1. MgS<sub>2</sub>SeZn<sub>2</sub>(010) slab (Imm2), film thickness 11.8 Å: LDA electron affinity 4.14 eV
2. Cd2Mn3O8 (C2/m), (110) surface, 5.0 Å film: HISS (remark: not the ground state) electron affinity 4.21 eV
3. AsGaNa(001) slab (C2/m), film thickness 7.1 Å: GGA-PBEsol electron affinity 2.63 eV
4. Pb<sub>5</sub>STe<sub>4</sub>(11-20) slab (R-3m), film thickness 9.0 Å: LDA electron affinity 4.07 eV